formula	space group	functional	density [g/cm³]	energy above competing phases [meV/atom]	cohesive energy [eV/atom]
CsSn2Br5	I4/mcm	r2SCAN+rVV10	4.73	-21	3.07